{"compound": "ClHHgO4", "space_group": "#57", "method": "r2SCAN+rVV10", "occupation n_5d per Hg atom": 9.8, "occupied Hg 5d band center relative to the valence band maximum [eV]": -4.73, "occupation n_1s per H atom": 0.3, "occupied H 1s band center relative to the valence band maximum [eV]": -6.81, "occupation n_3p per Cl atom": 2.4, "occupied Cl 3p band center relative to the valence band maximum [eV]": -6.79}
{"compound": "Nb5V", "space_group": "#12", "method": "DFT-r2SCAN", "occupation n_4d per Nb atom": 4.3, "occupied Nb 4d band center relative to the Fermi level [eV]": -1.73, "occupation n_3d per V atom": 3.8, "occupied V 3d band center relative to the Fermi level [eV]": -1.40}
{"compound": "CaGaInPt", "space_group": "#36", "method": "DFT-r2SCAN", "occupation n_4s per Ga atom": 1.3, "occupied Ga 4s band center relative to the Fermi level [eV]": -6.40, "occupation n_4p per Ga atom": 2.4, "occupied Ga 4p band center relative to the Fermi level [eV]": -2.99}
{"compound": "MgMn2Pt9", "space_group": "#123", "method": "DFT-r2SCAN", "occupation n_3d per Mn atom": 5.5, "occupied Mn 3d band center relative to the Fermi level [eV]": -2.91, "occupation n_5d per Pt atom": 9.0, "occupied Pt 5d band center relative to the Fermi level [eV]": -3.43}
{"compound": "Sb2P5O16", "space_group": "Pc", "method": "DFT-r2SCAN", "occupation n_2p per O atom": 4.9, "occupied O 2p band center relative to the valence band maximum [eV]": -4.51}
{"compound": "AuRhZr2", "space_group": "#123", "method": "DFT-r2SCAN", "occupation n_4d per Zr atom": 3.0, "occupied Zr 4d band center relative to the Fermi level [eV]": -2.47, "occupation n_4d per Rh atom": 8.3, "occupied Rh 4d band center relative to the Fermi level [eV]": -3.22, "occupation n_5d per Au atom": 9.5, "occupied Au 5d band center relative to the Fermi level [eV]": -5.24}
{"compound": "In2NSc6", "space_group": "#225", "method": "DFT-r2SCAN", "occupation n_3d per Sc atom": 1.8, "occupied Sc 3d band center relative to the Fermi level [eV]": -1.75, "occupation n_5s per In atom": 1.2, "occupied In 5s band center relative to the Fermi level [eV]": -6.20, "occupation n_5p per In atom": 2.9, "occupied In 5p band center relative to the Fermi level [eV]": -2.10}
{"compound": "AgSc2Sn3", "space_group": "#15", "method": "DFT-r2SCAN", "occupation n_3d per Sc atom": 1.9, "occupied Sc 3d band center relative to the Fermi level [eV]": -1.64, "occupation n_4d per Ag atom": 9.8, "occupied Ag 4d band center relative to the Fermi level [eV]": -5.09, "occupation n_5s per Sn atom": 1.5, "occupied Sn 5s band center relative to the Fermi level [eV]": -7.37}
{"compound": "cubic Laves phase GdNi2", "method": "DFT-r2SCAN", "occupation n_5d per Gd atom": 2.4, "occupied Gd 5d band center relative to the Fermi level [eV]": -2.69, "occupation n_4f per Gd atom": 7.1, "occupied Gd 4f band center relative to the Fermi level [eV]": -5.06, "occupation n_3d per Ni atom": 8.8, "occupied Ni 3d band center relative to the Fermi level [eV]": -1.95}
{"compound": "Li4Sc3PuSe8", "space_group": "R-3m", "method": "DFT-r2SCAN", "occupation n_3d per Sc atom": 1.6, "occupation n_6d per Pu atom": 2.2, "occupation n_5f per Pu atom": 5.3, "occupied Pu 5f band center relative to the valence band maximum [eV]": -0.72, "occupation n_4p per Se atom": 4.8, "occupied Se 4p band center relative to the valence band maximum [eV]": -2.94}
{"compound": "CdCoDy4", "space_group": "#216", "method": "DFT-r2SCAN", "occupation n_5d per Dy atom": 2.3, "occupied Dy 5d band center relative to the Fermi level [eV]": -1.38, "occupation n_3d per Co atom": 8.0, "occupied Co 3d band center relative to the Fermi level [eV]": -1.45, "occupation n_4d per Cd atom": 9.9, "occupied Cd 4d band center relative to the Fermi level [eV]": -8.91}
{"compound": "Cl8FeTl5", "space_group": "#216", "method": "r2SCAN+U+rVV10", "occupation n_6s per Tl atom": 1.9, "occupied Tl 6s band center relative to the valence band maximum [eV]": -3.06, "occupation n_6p per Tl atom": 0.8, "occupation n_3d per Fe atom": 5.8, "occupied Fe 3d band center relative to the valence band maximum [eV]": -6.26, "occupation n_3p per Cl atom": 5.5}